{"compound": "TaNb2Pt3", "space_group": "P4/mmm", "method": "DFT-PBEsol", "density of states within about 0.2 eV of the Fermi level [states/eV per atom]": 0.605, "shear modulus (Hill average) [GPa]": 127.5, "Young's modulus (Hill average) [GPa]": 329.1, "elastic constant C11 [GPa]": 480.5, "elastic constant C12 [GPa]": 105.6, "elastic constant C13 [GPa]": 185.5}
{"compound": "ScCu4Ga", "space_group": "Cmmm", "method": "LDA (VWN)", "density of states within about 0.2 eV of the Fermi level [states/eV per atom]": 0.522}
{"compound": "Zr3RuZn2", "space_group": "P4/mmm", "method": "r2SCAN+rVV10", "density of states within about 0.2 eV of the Fermi level [states/eV per atom]": 0.356}
{"compound": "EuSrSb2As2", "space_group": "Pm", "method": "LDA+U", "density of states within about 0.2 eV of the Fermi level [states/eV per atom]": 0.329, "largest spin moment on one atom [μB]": 6.704}
{"compound": "HgScAu2Si2", "space_group": "P-6m2", "system": "+1.5% biaxial strain in the (0001) plane", "method": "r2SCAN+SOC", "density of states within about 0.2 eV of the Fermi level [states/eV per atom]": 0.300, "mean in-plane stress, positive in tension [GPa]": 2.807}
{"compound": "CaCuSi3", "space_group": "I4mm", "method": "WC", "density of states within about 0.2 eV of the Fermi level [states/eV per atom]": 0.200}
{"compound": "Cr4In", "space_group": "I4/m", "method": "DFT-r2SCAN", "density of states within about 0.2 eV of the Fermi level [states/eV per atom]": 0.752}
{"compound": "Ag5Pd", "space_group": "R32", "method": "PBEsol+SOC", "density of states within about 0.2 eV of the Fermi level [states/eV per atom]": 0.295}
{"compound": "WRu2Pt", "space_group": "P4/mmm", "method": "MS2", "density of states within about 0.2 eV of the Fermi level [states/eV per atom]": 0.428, "mean Fermi velocity [10⁵ m/s]": 5.642}
{"compound": "ScZrCuZn", "space_group": "P4mm", "system": "on the lattice of ScZrAuZn", "method": "optB86b-vdW", "density of states within about 0.2 eV of the Fermi level [states/eV per atom]": 1.279, "mean Fermi velocity [10⁵ m/s]": 1.768}
{"compound": "CaAu2AgZn2", "space_group": "P-3m1", "method": "DFT-HSE06", "density of states within about 0.2 eV of the Fermi level [states/eV per atom]": 0.301}
{"compound": "full-Heusler MnNi2Al", "method": "r2SCAN+SOC", "density of states within about 0.2 eV of the Fermi level [states/eV per atom]": 0.633, "largest spin moment on one atom [μB]": 3.716, "largest orbital moment on one atom, in size [μB]": 0.029}
{"compound": "V4C3", "space_group": "R-3m", "method": "WC", "density of states within about 0.2 eV of the Fermi level [states/eV per atom]": 0.486}
{"compound": "ScPdAg4", "space_group": "F-43m", "method": "DFT-r2SCAN", "density of states within about 0.2 eV of the Fermi level [states/eV per atom]": 0.692, "Drude plasma energy (mean over directions) [eV]": 4.760, "resistivity times mean free path, ρλ (mean over directions) [10⁻¹⁶ Ω m²]": 11.53}
{"compound": "V6RuCo", "space_group": "Pm-3", "method": "r2SCAN+rVV10", "density of states within about 0.2 eV of the Fermi level [states/eV per atom]": 0.760}
{"compound": "V2Mn", "space_group": "I4/mmm", "method": "MS-B86bl", "density of states within about 0.2 eV of the Fermi level [states/eV per atom]": 0.487, "mean Fermi velocity [10⁵ m/s]": 4.974}